First-principles data

compound & system & functional & magnetic moment [μB/atom] \\
\hline
VHfS2Se2 & sheet & GGA-PBEsol & 0.2 \\